BaLaInHfO6 (#7) by r2SCAN → bulk modulus 158 GPa
Sr4GeO6 (#167) by r2SCAN → net magnetic moment 0.00 μB per atom
Ca2Sn (#62) by r2SCANh → computed band gap 0.62 eV [experiment: band gap = 0.9 eV (298 K)]
Sc2P3N7 (#113), (102) facet by r2SCAN → surface energy 1.87 J/m²
Ta10NbPd (P4/mmm) by PBEsol → formation energy -0.07 eV per atom
YAl7Cr8Sb8O48 (#35) by r2SCAN+U → shear modulus 107 GPa, Young's modulus 278 GPa
CuMg23Cd7GaO32 (#8) by r2SCANh → formation energy -2.40 eV per atom
Ag6Si2O7 (#12) by HSE06 → computed least direct gap 1.46 eV, computed band gap with spin-orbit coupling 1.45 eV
CsNb6Sb6 (R-3m) by r2SCAN+rVV10 → density 6.88 g/cm³, cohesive energy 4.83 eV/atom, states at Fermi level 0.70 per eV per atom
MgS (F-43m) by DD-r2SCANH → excess of the least direct gap over the band gap by DD-r2SCANH 0.00 eV
Ta2Si (#140), (001) facet, slab: large by RPBE → adsorption energy of H by RPBE -0.96 eV
Sr2Pt(OH)2S2 (#14) by r2SCAN → net magnetic moment 0.00 μB per atom
GeSi2O6 (#5) by r2SCAN+rVV10 → density 3.30 g/cm³, energy above competing phases 49 meV/atom, cohesive energy 6.01 eV/atom
PdAl3 (#63) by r2SCAN → bulk modulus 111 GPa
Li2B3C2N (#63), neutral V_N, N-rich by r2SCAN → formation energy 6.13 eV
HfNb4Si2Sb (#12) by r2SCAN → formation energy -0.61 eV per atom